TaSb2 [C2/m, monoclinic] was studied in GGA-PBEsol, where its mean first-shell distance at the Sb site equals 2.908 angstrom.